| Compound | Case | Method | Remark | Result |
|---|---|---|---|---|
| a C dangling bond (backed by three Si, a C adatom over a second-layer C) with added NH2 near the interface of SiO2 on the polar faces of 4H-SiC | 0.4 Å into the amorphous SiO2 from interface 1, the Si face, (0001), of 4H-SiC against SiO2 | HISS | one site in one model; a lower structure may be missing; the passivant also bonds to other atoms; the defect moves or rebonds away from this site; its depth differs with its charge; the same calculation in HSE06 missed its lab check | thermodynamic transition level ε(+1/0) relative to the 4H-SiC valence band maximum 2.20 eV |
| extra carbon atom in an interstitial position near the Al2O3/SiC(0001) boundary (4H polytype) | 0.6 Å into a-Al2O3 from interface 2 (C-face 4H-SiC(000-1)/Al2O3), coordinated by 1 C and 1 O in charge state +2, by 1 Al, 1 C and 1 O in charge state -4 | r²SCAN | one site in one model; a metastable level in HSE06; the same calculation in HSE06 missed its lab check | thermodynamic transition level ε(+2/+1) relative to the 4H-SiC valence band maximum 0.34 eV |